Calculated properties

Q: What does PBEsol give for layered hexagonal (held flat) Al0.67Sc0.33N with In on 8.33% of the cation sites (stress-free, one quasi-random Al28Sc16In4N48 cell) (remark: not checked against measurements)?
A: The energy above the wurtzite phase is 66.6 meV per formula unit.

Task: estimate the PBEsol result for sphalerite-type Al$_{0.75}$Sc$_{0.25}$N with Ge occupying 18.8% of the cation sublattice and compensating vacancies occupying 6.25% of it (zero pressure, one Al$_{24}$Sc$_{12}$Ge$_9$N$_{48}$ SQS) (remark: not checked against measurements).
Answer: energy above the wurtzite phase 63.2 meV per formula unit

Q: What does LDA give for zinc blende GaN in which O replaces 6.25% of the anions and 2.08% of the cation sites are vacant for charge compensation (relaxed lattice, Ga$_{47}$N$_{45}$O$_3$ simulation cell) (remark: not checked against measurements)?
A: The energy above the wurtzite phase is 13.1 meV per formula unit.

Task: estimate the LDA result for zb-Al$_{0.83}$Sc$_{0.17}$N:La with La on 16.7% of cation sites (zero pressure, one Al$_{32}$Sc$_8$La$_8$N$_{48}$ SQS) (remark: not checked against measurements).
Answer: energy above the wurtzite phase 67.5 meV per formula unit

Task: estimate the r²SCAN+rVV10 result for held-flat layered hexagonal Al$_{0.83}$Sc$_{0.17}$N with 6.25% O substituting on the anion sublattice and 2.08% charge-compensating vacancies on the cation sublattice (zero pressure, one Al$_{39}$Sc$_8$N$_{45}$O$_3$ SQS) (remark: not checked against measurements).
Answer: energy above the wurtzite phase 134.9 meV per formula unit

Q: What does r²SCAN give for AlN in the NaCl (B1) structure containing 25% scandium on the metal sites (zero pressure, one Al$_{36}$Sc$_{12}$N$_{48}$ SQS) (remark: the same calculation in r2SCAN+rVV10 missed its lab check)?
A: The energy above the wurtzite phase is 136.2 meV per formula unit.

Task: estimate the HSE06 on r²SCAN+rVV10 geometries result for GaN:Mg,Si (4.17 and 4.17 cat%, respectively), layered hexagonal structure with the layers fixed flat (zero pressure, one Ga$_{44}$Mg$_2$Si$_2$N$_{48}$ SQS) (remark: not checked against measurements).
Answer: energy above the wurtzite phase 476.5 meV per formula unit

Task: estimate the HSE06 on r²SCAN+rVV10 geometries result for Ga$_{0.75}$Sc$_{0.25}$N in the flat-layer P6_3/mmc-type hexagonal structure (planarity imposed), 2.08% of cation sites occupied by La (zero pressure, one Ga$_{35}$Sc$_{12}$LaN$_{48}$ SQS) (remark: not checked against measurements).
Answer: energy above the wurtzite phase 277.9 meV per formula unit

Q: What does PBEsol give for sphalerite-type AlN with Li and V occupying 16.7% and 16.7% of the cation sublattice, respectively (zero pressure, one Al$_{32}$Li$_8$V$_8$N$_{48}$ SQS) (remark: not checked against measurements; a structure wasn't relaxed in its final electronic state; a structure has almost no gap, so the k-mesh may be too coarse; an electronic state is unsure; sensitive to the k-mesh or electronic state)?
A: The energy above the wurtzite phase is 12.6 meV per formula unit.

Q: What does r²SCAN give for zinc blende Ga0.75Sc0.25N with Y on 12.5% of the cation sites (stress-free, one quasi-random Ga30Sc12Y6N48 cell) (remark: not checked against measurements)?
A: The energy above the wurtzite phase is 76.7 meV per formula unit.

Q: What does r²SCAN+rVV10 give for Al$_{0.75}$Sc$_{0.25}$N:Ca,Zr (2.08 and 2.08 cat%, respectively), layered hexagonal structure with the layers fixed flat (zero pressure, one Al$_{34}$Sc$_{12}$ZrCaN$_{48}$ SQS) (remark: not checked against measurements)?
A: The energy above the wurtzite phase is 113.8 meV per formula unit.

Task: estimate the r²SCAN+rVV10 result for zb-GaN:Sc with Sc on 37.5% of cation sites (zero pressure, one Ga$_{30}$Sc$_{18}$N$_{48}$ SQS) (remark: not checked against measurements).
Answer: energy above the wurtzite phase 65.9 meV per formula unit